Simulation summary

formula; system; functional; remark; result
a-Si3N4 with 4.3 NH2/nm² and 4.3 NH/nm²; "surface N atom (bonded to H and 2 Si, and to Al of the adsorbate; donating an H bond to N; 1.0 Å below the adsorbate-free surface's top heavy atom) beside intact adsorbed AlCl3, surface coverage 0.86 nm⁻²"; PBEsol ΔSCF on r2SCAN+rVV10 geometries; "its lab check passed, but had no case like this; one small patch, and a learned potential made the glass; the surface is metastable, as it has a lower form"; "N 1s binding energy (referenced to the vacuum level of the adsorbate-free surface, calibrated to one measured line) 402.48 eV; ΔBE(N 1s) vs. the substrate peak 1.32 eV"
OH-terminated α-quartz SiO2(0001) with 9.7 OH nm⁻² as geminal silanols; "N atom (in C8H26N4Sn; bonded to 2 C and Sn; one of 2 alike) of reacted Sn(NMe2)4 (turned into C8H26N4Sn (with H2 from the slab, on O)), surface coverage 0.70 nm⁻²"; HSE06 ΔSCF on r2SCAN+rVV10 geometries; "its lab check passed, but had no case like this; other products may be lower"; N 1s binding energy (referenced to the vacuum level of the adsorbate-free surface, calibrated to one measured line) 404.26 eV